First-principles data

Formula & Space group & System & Theory & Remark & E$_{terrace}$ − E$_{step}$ (total energies at the most stable site of each kind, positive if the step is preferred) [eV] & Step energy change Δβ per unit length (S moved from terrace to step) [meV/Å] & log10 enrichment factor of the preferred step site over the preferred terrace site from dilute-limit Boltzmann statistics at 25 °C & log10 enrichment factor of the preferred step site over the preferred terrace site from dilute-limit Boltzmann statistics at 200 °C & log10 enrichment factor of the preferred step site over the preferred terrace site from dilute-limit Boltzmann statistics at 400 °C \\
\hline
Cu & Fm-3m & adsorbed atomic S on the (111) surface, unreconstructed, with the A step (close-packed, with a square microfacet), on the vicinal (557) surface with terraces 12.4 Å wide, one S per 7.6 Å of step & RPBE on rescaled PBEsol geometries & not checked against measurements & 0.32 & -41 & 5.4 & 3.4 & 2.4 \\